DFT results

Cd2(BO3)F (Pnma) | r2SCAN shifted to the HSE06 gap | onset of direct absorption at 1 per μm: 4.57 eV | theoretical onset above band gap: 1.07 eV | onset of direct absorption at 10 per μm: 5.74 eV | direct absorption at 589 nm: 0.00 per μm | efficiency of an ideal solar cell 0.5 μm thick by direct absorption: 0.0 %